Calculated properties

V₆PdSb in Pm-3 was studied in DFT (PBEsol), where its minimum optical phonon frequency ω_min at the Γ point (imaginary modes negative) equals 112.3 cm-1.

Within DFT (PBEsol), Ru2CuAl in Pmmm (on the lattice of Pt2CuAl) is found to have an electronic DOS in a window of about ±0.2 eV centered on the Fermi energy of 1.432 states/eV per atom, an average electron speed at the Fermi level of 2.918 10⁵ m/s, an unscreened plasma energy averaged over polarisation directions of 5.942 eV and a ⟨ρλ⟩ (orientational average) of 5.422 10⁻¹⁶ Ω m².

Within DFT (PBEsol), Pb₂SnZnSe₄ in Pm is found to have a computed minimum vertical band gap of 1.274 eV.

Within DFT-LDA, 3R-Ta₂CS₂ is found to have an electronic DOS in a window of about ±0.2 eV centered on the Fermi energy of 0.282 states/eV per atom.

VB2 in R-3m (+1.6% uniaxial strain along [0001], other dimensions held) was studied in SevenNet-0 (machine-learned potential), where its minimum optical phonon frequency ω_min at the Γ point (imaginary modes negative) equals 167.1 cm-1.

K₂CdSnS₄ in I-42m (+0.5% equibiaxial strain in (110)) was studied in DFT (r2SCAN), where its computed minimum vertical band gap equals 2.698 eV.

zinc-blende MgSe was studied in hybrid DFT (HSE06), where its computed minimum vertical band gap equals 3.627 eV. When MgSe (F-43m) is measured, the band gap is 4.0 eV (zincblende).

Within r²SCAN+rVV10, TaMoSe₂Te₂ in P3m1 (+1.6% (0001) biaxial strain, out-of-plane dimension fixed) is found to have a minimum optical phonon frequency ω_min at the Γ point (imaginary modes negative) of 18.56 cm-1.

Ta₄CuGa in I422 was studied in DFT (r2SCAN), where its phonon-limited basal-plane resistivity at room temperature equals 80.02 μΩ-cm, its phonon-limited resistivity along the c axis at room temperature equals 42.02 μΩ-cm, its electron-phonon coupling strength λ equals 0.458 and its electron mean free path λ (300 K) equals 3.510 nm.

Within PET-OMat-S (machine-learned potential), GaAl₆P₃As₄ in C2/m (remark: without LO-TO splitting) is found to have a highest Γ-point phonon frequency of 301 cm-1.

Within r²SCAN+rVV10, Ca₄SnPbTe₆ in C2/m is found to have a computed band gap of 1.58 eV.

Within DFT (PBEsol), TaAlCu₄ in F-43m is found to have a volume of 12.9 Å3/atom.